According to hybrid DFT (HSE06), SrAuZn2Ge (Fmm2, No. 42) has an electronic DOS in a window of about ±0.4 eV centered on the Fermi energy of 0.277 states/eV per atom.